Computed values

At the AM05 level, Y3RhPd2InSn2(110) (space group Amm2) (5.3 Å thick) shows a work function of 3.0 eV.

According to r²SCAN, the (100) surface of Ti5Cu (space group Cmmm) (8.0 Å film) has a work function of 3.9 eV.

At the PBEsol level, the (10-10) surface of MgYTl (space group P-62m) (12.9 Å film) shows a work function of 3.4 eV.

At the r²SCAN level, the (010) surface of Hf2Co4Ga3 (space group C2/m) (8.6 Å film) (remark: doubtful) shows a work function of 4.3 eV.

At the vdW-DF3-opt2 level, the (010) surface plane of calcium silver zinc fluoride (CaAg2ZnF8) (space group C2/m) (10.3 Å thick) shows a work function of 7.3 eV.

At the LDA level, the (010) surface of Ni3AgSn2Sb (space group Cm) (4.1 Å film) shows a work function of 4.7 eV.

According to N12, the (10-10) surface of V3Mo2Cr4 (space group P-3m1) (7.2 Å film) has a work function of 3.7 eV.

At the HSE06 level, Zr3C2O(010) (space group C2/m) (9.8 Å thick) shows a work function of 2.6 eV.

According to SOGGA, intermetallic Pd7Ni5(100) (space group C2/m) (16.3 Å thick) has a work function of 5.0 eV.

At the PBEsol level, the (10-10) surface plane of calcium manganese gallium germanide (Ca3MnGa3Ge2) (space group P-62m) (18.1 Å thick) shows a work function of 3.0 eV.

According to r²SCAN, intermetallic FeNi5(110) (space group P4/mmm) (5.2 Å thick) has a work function of 4.9 eV.

According to PBEsol, a (110) film of Sc2RuIr (about 9 Å thick) has a work function of 4.2 eV.

At the HISS+SOC level, intermetallic Ta3Mn(110) (space group P4/mmm) (8.8 Å thick) shows a work function of 4.9 eV.

At the LDA level, the (100) surface of Co2Pd6Ni (space group Fmmm) (7.6 Å film) shows a work function of 5.2 eV.

According to HSE06, the (110) surface of BaCaZn (space group P4/mmm) (5.5 Å film) has a work function of 2.6 eV.

At the LDA level, a thin film exposing the (001) face of intermetallic Au5Zn2Ga2 (≈10-Å-thick layer with the outermost Au substituted by Cu, indices in the ordered crystal's lattice basis) shows a work function of 4.5 eV.

According to MS-PBEl, the (100) surface of Ta6CrRu (space group I4/mmm) (11.2 Å film) has a work function of 4.5 eV.

According to WC, a (0001) film of Pt2AuSn4 (about 9 Å thick (on the ordered crystal's own axes), with Si for the outermost Sn) has a work function of 4.8 eV.

At the r²SCAN level, intermetallic CrAl8(001) (space group I4/mmm) (5.9 Å thick) shows a work function of 4.5 eV.

According to BEEF-vdW, La6NSe3S2(010) (space group C2/m) (6.1 Å thick) has a work function of 3.2 eV.

At the r²SCAN level, the (10-10) surface of BaCa6 (space group R-3) (4.7 Å film) shows a work function of 2.7 eV.

According to optPBE-vdW, the (11-20) surface of Nb2GaC MAX phase (space group P63/mmc) (4.7 Å film) has a work function of 3.8 eV.

At the HSEsol+SOC level, the (0001) surface of Zr2CuZn6 (space group P-3m1) (11.0 Å film) shows a work function of 4.5 eV.

At the HSEsol level, the (110) surface plane of titanium aluminum oxide (Ti3AlO) (space group Cmcm) (11.6 Å thick) shows a work function of 3.5 eV.